Formula; Symmetry; Case; lab value; Functional; Result
triclinic C20H19NO4; P-1; -; -; rVV10; "cell parameter a 9.242 angstrom; cell parameter along the b axis 9.885 angstrom; unit cell dimension c 10.81 angstrom; D_calc 1.363 g/cm3; average nearest-neighbor distance 1.158 angstrom; shortest N–X distance (X in the first shell) 1.029 angstrom"
wurtzite boron phosphide; P6_3mc; -; BP (sphalerite, F-43m): density 2.97 g/cm³ (theoretical (X-ray) density); HSE06; "cell parameter a 3.179 angstrom; unit cell dimension c 5.271 angstrom; D_calc 3.007 g/cm3; average nearest-neighbor distance 1.951 angstrom; shortest P–X distance (X in the first shell) 1.951 angstrom; longest P–neighbour distance in the first coordination sphere 1.973 angstrom"
monoclinic lanthanum oxyorthosilicate; C2/c; +3% isotropic strain within the (001) plane; -; r2SCAN; "cell parameter a 11.78 angstrom; cell parameter along the b axis 12.21 angstrom; unit cell dimension c 11.40 angstrom; D_calc 4.754 g/cm3; average nearest-neighbor distance 1.920 angstrom; shortest Si–X distance (X in the first shell) 1.637 angstrom"
YTaO4; P-4m2; at 5 GPa; YTaO4 (phase not stated) at ambient pressure: density 7.5 g/cm³ (Nb-activated phosphor); r2SCAN; "cell parameter a 3.546 angstrom; unit cell dimension c 5.317 angstrom; D_calc 8.290 g/cm3; average nearest-neighbor distance 2.096 angstrom; shortest O–X distance (X in the first shell) 2.021 angstrom; longest O–neighbour distance in the first coordination sphere 2.545 angstrom"
TaMn2Ga; P4/mmm; -; -; r2SCAN; "cell parameter a 4.057 angstrom; unit cell dimension c 3.371 angstrom; D_calc 10.79 g/cm3; average nearest-neighbor distance 2.637 angstrom"
orthorhombic Cs4Ca2Cl4IBr3; Amm2; +1% axial strain in the [010] direction; -; HSE06; "cell parameter a 7.691 angstrom; cell parameter along the b axis 7.797 angstrom; unit cell dimension c 18.53 angstrom; D_calc 3.347 g/cm3; average nearest-neighbor distance 3.081 angstrom; shortest Cl–X distance (X in the first shell) 2.734 angstrom"
monoclinic TaV3Co4Ge4; Pm; -; -; r2SCAN; "cell parameter a 6.094 angstrom; cell parameter along the b axis 3.652 angstrom; unit cell dimension c 6.952 angstrom; D_calc 9.230 g/cm3; average nearest-neighbor distance 2.385 angstrom"
orthorhombic SnGe3Se3Te; Amm2; +1% isotropic strain within the (100) plane; -; HSE06; "cell parameter a 4.084 angstrom; cell parameter along the b axis 8.301 angstrom; unit cell dimension c 11.98 angstrom; D_calc 5.734 g/cm3; average nearest-neighbor distance 2.687 angstrom; shortest Se–X distance (X in the first shell) 2.555 angstrom"